Calculated properties

Hf4Ge2SbTe in Amm2 was studied in r²SCAN, where its net spin moment equals 0.00 Bohr magnetons per atom.
Within r2SCAN+rVV10, hexagonal Li9B6As in No. 193 is found to have a net spin moment of 0.00 Bohr magnetons per atom.